[PBEsol] amorphous SiO2 with 4.1 OH per nm², band of the Si-O stretch of O bonded to Hf and Si (mixed with the Si-O stretch of OH bonded to Si; antisymmetric Hf-O stretch of O bonded to Hf and Si; the lower in wavenumber of 2 such; one mode per cell) at the reacting site after the step O-H* + O-HfBr3* → (O)2HfBr2* + HBr (earlier: HfBr4 binds at O-H and loses Br as HBr), 1.5 nm² cell (remark: one small patch, and a learned potential made the glass; the product may have lower forms): average length of the stretching bonds = 1.625 Å